Simulation summary

Crystal & Symmetry & Case & Theory & Remark & Result \\
\hline
TiN(001)/amorphous Al$_2$O$_3$/TiN(001) & - & N atom (bonded to 6 Ti at 2.11 to 2.13 Å; 4.2 Å into the electrode from the electrode's outer plane) in a stack & PBEsol ΔSCF on r2SCAN geometries & atoms' shifts narrowly missed their lab check; one small model of the interface; the stack has a lower, rebuilt form & core-level N 1s binding energy (from the Fermi level, calibrated to one measured line) 397.37 eV; core-level N 1s binding-energy shift (relative to the mean line inside the electrode) 0.00 eV; initial-state part of the N 1s shift (relative to the mean line inside the electrode) 0.00 eV; final-state (screening) part of the N 1s shift (relative to the mean line inside the electrode) 0.00 eV \\
Hf1 O2 & P4$_2$/nmc & substitutional erbium impurity at the hafnium site & DD-RSH-CAM & this charge state isn't settled & distance from the Er atom to its nearest neighbour, O (charge +1) 2.16 Å; displacement of the Er atom from the lattice site (charge +1) 0.09 Å; distance from the Er atom to its nearest neighbour, O (charge -1) 2.23 Å; displacement of the Er atom from the lattice site (charge -1) 0.00 Å \\
monoclinic ZrO$_2$ & P2$_1$/c & substitutional fluorine impurity at the oxygen site complexed with a substitutional carbon impurity at the oxygen site, charge -1, on the O site with 4 Zr at 2.15 to 2.27 Å and the O site with 3 Zr at 2.05 to 2.16 Å, atom: Zr with 5 O at 2.08 to 2.29 Å, 1 C at 2.12 Å and 1 F at 2.35 Å, 2.1 Å from the defect & r2SCAN ΔSCF & such values missed their lab check, which had only other elements & core-level Zr 3d binding-energy shift (relative to the perfect crystal) -1.16 eV; initial-state part of the Zr 3d shift (relative to the perfect crystal) -0.78 eV; final-state (screening) part of the Zr 3d shift (relative to the perfect crystal) -0.38 eV \\
*CH$_3$CH$_2$C(O)CHCHCHCH → *CH$_3$CH$_2$C(O)CHCHCCH + *H over Mo(110) & - & - & RPBE//rev-vdW-DF2 & not checked against measurements & reaction energy (each species adsorbed separately) -0.67 eV \\
(0001) surface of ruthenium with a quarter monolayer of oxygen in a (2×2) array of hcp hollows, following uptake of 23.8 fluorine atoms per square nanometer & - & removal of one surface atom as RuO2F2(g), 1.01 nm² surface cell & rev-vdW-DF2//r2SCAN+rVV10 & not checked against measurements; a rebuilt layer, which a real surface needn't reach; an upper bound & removal energy (at the easiest site found, with any ligands taken from the surface) 3.63 eV \\
low-density amorphous InGaZnO$_4$ (5.53 g/cm³) & - & O atom (of a hydroxyl; neighbours Ga at 1.88 Å (which has 4 O), Zn at 2.09 Å (4 O), Zn at 2.12 Å (5 O); H at 0.976 Å; 0.98 Å from the defect) at interstitial H (charge +1; as a hydroxyl; nearest metals Ga at 2.3 Å, Zn at 2.6 Å, Zn at 2.7 Å, Ga at 2.9 Å and In at 3.1 Å) & HSE06 ΔSCF on r2SCAN geometries & a learned potential made the glass; without the cell's charged background, about 0.2 eV higher per unit of positive charge & core-level O 1s binding-energy shift (relative to its element's mean in the defect-free film) 2.64 eV \\
freestanding GaN thin film with (0001) orientation and 3 cation layers derived from the wurtzite structure (P63mc) & - & 2×2 surface unit cell (35 Å²) with 3 each of OH⁻ and H⁺ adsorbed on the positive and negative sides, respectively & one-shot HSE06 on r2SCAN+rVV10 orbitals and geometries & not checked against measurements & surface energy (mean of both faces, relative to the crystal and free H2O at 0 K) 0.23 J/m²; energy relative to the bulk wurtzite (P63mc) phase and free H2O at 0 K 84.0 meV per cation \\
LuOs2Si2 & I4/mmm & (001) top surface, current in that plane and perpendicular to [100], single crystal with fully diffuse surfaces & r2SCAN + a Boltzmann size-effect model & not checked against measurements; its bulk resistivity comes from a calculation that missed its lab check & square-wire resistivity at 295 K (5 nm wide) 49.6 μΩ cm; square-wire resistivity at 295 K (10 nm wide) 35.1 μΩ cm; square-wire resistivity at 295 K (20 nm wide) 27.8 μΩ cm \\